Computed values

HISS run on RbCo2Se2 (I4/mmm), (101) surface, 7.4 Å film finished: net magnetic moment μ = 1.00 μB/atom
r2SCAN run on LaCuIn₂ intermetallic, (001)-cut slab, about 11 Å thick (on the ordered crystal's own axes) finished: density of states N(E) averaged over approximately EF ± 0.2 eV = 0.636 states/eV per atom
HSE06 run on yttrium scandium indium nitride YSc₄InN₆ (P3m1, #156) finished: calculated widest band gap in the vicinity of the Fermi level = 1.393 eV, calculated energy separation between the highest filled and lowest empty states = 1.393 eV
HSE06 run on Mg₄MnNi₇ intermetallic (Cmm2, #35), close pair (remark: doubtful) finished: DOS spin polarization near EF = -13.33 %, total spin magnetic moment of the cell = 15.25 μB